With r2SCAN+rVV10, we obtain for the Au-Sn-Bi compound Au2SnBi (Pmmn) an occupation n_6s per Bi atom of 1.9, a Bi 6s-band center vs. EF (occupied states) of -11.03 eV, an occupation n_6p per Bi atom of 3.2 and a Bi 6p-band center vs. EF (occupied states) of -3.25 eV.